orthorhombic Al5Cu6Nb (No. 65); DFT-r2SCAN; V/N: 13 Å³ per atom
tetragonal Co2Fe5Ge (No. 139); DFT-PBEsol; V/N: 11 Å³ per atom
La3Cu (Pnma); DFT-r2SCAN; distance from Cu to its farthest first-shell neighbor: 3.056 Å
triclinic AlSSbSe3 (No. 1); AFQMC; cohesive energy of the solid: 3.340 eV/atom
trigonal N3NbTaV (No. 156), biaxial ε∥ = +1.5%, (0001) plane; DFT-r2SCAN; V/N: 10 Å³ per atom
monoclinic HfSe2Te2Zr (No. 10), +3% axial strain in the [100] direction; rVV10; strain energy per atom: 2.728 meV per atom; stress along the uniaxial loading direction (positive for tension): 0.941 GPa
trigonal SnTe2 (No. 164); DFT (LDA); frequency of the lowest Γ-point optical mode (negative values denote imaginary frequencies): 106.7 1/cm
orthorhombic O3W (No. 60), biaxial ε∥ = -1%, (001) plane; HSEsol; theoretical lowest direct bandgap: 2.746 eV [lab value: unstrained O3W (P21/c): smallest direct gap 3.5 eV (direct optical gap, photoelectrochemical)]